Simulation summary

bare (100) facet of MgO, reaction Mg* + SnCl4(g) → [1 Sn in Mg's place, with 2 Cl adsorbed]* + MgCl2(g) at a top Mg atom (originally bonded to 5 O), 1.41 nm² surface cell | rev-vdW-DF2//r2SCAN+rVV10 (remark: not checked against measurements) | conversion-step reaction energy (negative = exothermic) 0.32 eV
bare ($\bar{1}$11) surface of monoclinic HfO$_2$, reaction Hf* + NbCl5(g) → [1 Nb in Hf's place, with 1 Cl adsorbed]* + HfCl4(g) at a top Hf atom (originally bonded to 6 O), 1.31 nm² surface cell | HSE06-D3(BJ)//r2SCAN+rVV10 (remark: not checked against measurements) | conversion-step reaction energy (negative = exothermic) -1.21 eV
clean w-ZnO(10$\bar{1}$0), reaction Zn* + BF3(g) → [1 B in Zn's place, with 1 F adsorbed]* + ZnF2(g) at a top Zn atom (originally bonded to 3 O), 1.34 nm² surface cell | RPBE//r2SCAN+rVV10 (remark: not checked against measurements) | conversion-step reaction energy (negative = exothermic) 0.30 eV
clean Y$_2$O$_3$(111) surface of the bixbyite phase, reaction Y* + WF6(g) → [1 W in Y's place, with 3 F adsorbed]* + YF3(g) at a top Y atom (originally bonded to 5 O), 1.94 nm² surface cell | r2SCAN+rVV10 (remark: not checked against measurements) | conversion-step reaction energy (negative = exothermic) -4.83 eV
bare NiO(100), reaction Ni* + SiF4(g) → [1 Si in Ni's place, with 2 F adsorbed]* + NiF2(g) at a top Ni atom (originally bonded to 5 O), 1.38 nm² cell | HSE06-D3(BJ)//r2SCAN+rVV10 (remark: not checked against measurements) | conversion-step reaction energy (negative = exothermic) 2.86 eV
bare rutile-phase SnO$_2$(110) slab, reaction Sn* + NbCl5(g) → [1 Nb in Sn's place, with 1 Cl adsorbed]* + SnCl4(g) at a top Sn atom (originally bonded to 5 O), 1.29 nm² surface cell | rev-vdW-DF2//r2SCAN+rVV10 (remark: not checked against measurements; sensitive to the slab's thickness) | conversion-step reaction energy (negative = exothermic) -1.92 eV
bare Cu2O(111), reaction Cu* + WCl6(g) → [1 W in Cu's place, with 5 Cl adsorbed]* + CuCl(g) at a top Cu atom (originally bonded to 1 O), 1.24 nm² cell | HSE06-D3(BJ)//r2SCAN+rVV10 (remark: not checked against measurements; a state may be metastable; its electronic state is in doubt; the new atom lies far from the old one's site) | conversion-step reaction energy (negative = exothermic) -4.39 eV
bare (010) face of beta-phase Ga$_2$O$_3$, reaction Ga* + NbCl5(g) → [1 Nb in Ga's place, with 2 Cl adsorbed]* + GaCl3(g) at a top Ga atom (originally bonded to 3 O), 1.37 nm² surface cell | r2SCAN+rVV10 (remark: not checked against measurements; the surface is metastable, as it has a lower form) | conversion-step reaction energy (negative = exothermic) -4.35 eV
bare α-Al2O3(0001), reaction Al* + BBr3(g) → [1 B in Al's place]* + AlBr3(g) at a top Al atom (originally bonded to 3 O), 1.37 nm² cell | rev-vdW-DF2//r2SCAN+rVV10 (remark: not checked against measurements) | conversion-step reaction energy (negative = exothermic) -1.97 eV
bare rutile-phase TiO$_2$(110) slab, reaction Ti* + HfCl4(g) → [1 Hf in Ti's place]* + TiCl4(g) at a top Ti atom (originally bonded to 5 O), 1.15 nm² surface cell | RPBE//r2SCAN+rVV10 (remark: not checked against measurements; sensitive to the slab's thickness) | conversion-step reaction energy (negative = exothermic) 0.28 eV
clean In$_2$O$_3$(111) surface of the bixbyite phase, reaction In* + B(CH3)3(g) → [1 B in In's place]* + In(CH3)3(g) at a top In atom (originally bonded to 5 O), 1.78 nm² surface cell | r2SCAN+rVV10 (remark: not checked against measurements) | conversion-step reaction energy (negative = exothermic) 1.91 eV
bare (01$\bar{1}$2) facet of Cr$_2$O$_3$, reaction Cr* + TiCl4(g) → [1 Ti in Cr's place, with 1 Cl adsorbed]* + CrCl3(g) at a top Cr atom (originally bonded to 5 O), 1.32 nm² surface cell | ωB97M-V//r2SCAN+rVV10 (remark: not checked against measurements) | conversion-step reaction energy (negative = exothermic) -0.17 eV
clean Sc$_2$O$_3$(111) surface of the bixbyite phase, reaction Sc* + Al(CH3)3(g) → [1 Al in Sc's place]* + Sc(CH3)3(g) at a top Sc atom (originally bonded to 5 O), 1.67 nm² surface cell | rev-vdW-DF2//r2SCAN+rVV10 (remark: not checked against measurements) | conversion-step reaction energy (negative = exothermic) 3.02 eV
bare ($\bar{1}$11) surface of monoclinic ZrO$_2$, reaction Zr* + 2 BBr3(g) → [2 B in Zr's place, with 2 Br adsorbed]* + ZrBr4(g) at a top Zr atom (originally bonded to 6 O), 1.33 nm² surface cell | HSE06-D3(BJ)//r2SCAN+rVV10 (remark: not checked against measurements) | conversion-step reaction energy (negative = exothermic) -5.85 eV